a-Zr<sub>28.8</sub>Y<sub>5.5</sub>O<sub>65.8</sub> by r2SCAN+rVV10 (remark: a learned potential made the glass) → mass density ρ<sub>m</sub> 5.495 g/cm3, modulus of elasticity in tension 139 GPa, mean cationic coordination number ⟨CN⟩ 6.58, avg. bond length 2.164 angstrom, ΔE<sub>form</sub> -3.70 eV per atom
amorphous Si89Al11 oxynitride with 40% N by r2SCAN+rVV10 (remark: a learned potential made the glass) → mass density ρ<sub>m</sub> 2.684 g/cm3, modulus of elasticity in tension 145 GPa, mean cationic coordination number ⟨CN⟩ 4.01, avg. bond length 1.696 angstrom, ΔE<sub>form</sub> -2.12 eV per atom
a-Ta<sub>19.9</sub>Al<sub>12.2</sub>O<sub>67.9</sub> by r2SCAN+rVV10 (remark: a learned potential made the glass) → mass density ρ<sub>m</sub> 6.401 g/cm3, modulus of elasticity in tension 105 GPa, mean cationic coordination number ⟨CN⟩ 5.22, avg. bond length 1.906 angstrom, ΔE<sub>form</sub> -3.08 eV per atom
amorphous Zr58Y42 oxynitride with 42% N by r2SCAN+rVV10 (remark: a learned potential made the glass) → mass density ρ<sub>m</sub> 5.341 g/cm3, modulus of elasticity in tension 133 GPa, mean cationic coordination number ⟨CN⟩ 5.85, avg. bond length 2.225 angstrom, ΔE<sub>form</sub> -2.84 eV per atom
a-Sn<sub>22.5</sub>Si<sub>7.4</sub>Zn<sub>5.3</sub>O<sub>64.9</sub> by r2SCAN+rVV10 (remark: a learned potential made the glass) → mass density ρ<sub>m</sub> 5.522 g/cm3, modulus of elasticity in tension 107 GPa, mean cationic coordination number ⟨CN⟩ 5.20, avg. bond length 1.984 angstrom, ΔE<sub>form</sub> -1.96 eV per atom
a-Al<sub>24</sub>K<sub>11.2</sub>Si<sub>7.7</sub>O<sub>57.1</sub> by r2SCAN+rVV10 (remark: a learned potential made the glass) → mass density ρ<sub>m</sub> 2.458 g/cm3, modulus of elasticity in tension 60.7 GPa, mean cationic coordination number ⟨CN⟩ 4.83, avg. bond length 2.164 angstrom, ΔE<sub>form</sub> -3.00 eV per atom
amorphous Zn46In33Si21 oxide by r2SCAN+rVV10 (remark: a learned potential made the glass) → mass density ρ<sub>m</sub> 5.333 g/cm3, modulus of elasticity in tension 83.4 GPa, mean cationic coordination number ⟨CN⟩ 4.62, avg. bond length 1.990 angstrom, ΔE<sub>form</sub> -2.00 eV per atom
a-Ta<sub>16</sub>Ti<sub>6.4</sub>Ge<sub>6.1</sub>Hf<sub>2.1</sub>O<sub>69.3</sub> by r2SCAN+rVV10 (remark: a learned potential made the glass) → mass density ρ<sub>m</sub> 6.279 g/cm3, modulus of elasticity in tension 88.1 GPa, mean cationic coordination number ⟨CN⟩ 5.34, avg. bond length 1.928 angstrom, ΔE<sub>form</sub> -2.87 eV per atom